Simulation summary

[PBEsol] TiRhGe in P-62m: bulk modulus = 194 GPa
[PET-OMat-S (machine-learned potential)] trigonal Al2 Cu1 Pt3 Y2 in P3m1: bulk modulus = 112 GPa
[MACE-MPA-0 (machine-learned potential)] CaCo2O6 in P-31m (remark: doubtful: it relaxed to a cell whose proportions differ from the given one's by over 8%): bulk modulus = 100 GPa
[PET-MAD-S 1.6+D3(BJ) (machine-learned potential)] cubic Ba1 Cl6 Si1 in Fm-3m: bulk modulus = 27 GPa
[PET-OMat-S (machine-learned potential)] tetragonal Ni2 Pt1 W1 in I-4m2: bulk modulus = 252 GPa
[PBEsol] vacancy-ordered double perovskite Cs2ZrBr6: bulk modulus = 11 GPa
[PBEsol] triclinic Cl6 Fe1 In1 in P-1: bulk modulus = 29 GPa
[HSE06] BaSr2S3 in Immm: bulk modulus = 48 GPa
[SevenNet-l3i5 (machine-learned potential)] cubic Ca6 O1 Sn2 in Fm-3m: bulk modulus = 35 GPa
[PBEsol] AgPSe in Pnma: bulk modulus = 58 GPa
[PBEsol] TaNb2Pd3 in P4/mmm: bulk modulus = 219 GPa
[PBEsol] orthorhombic C2 Hf2 In2 Ti1 V3 in Fmmm: bulk modulus = 174 GPa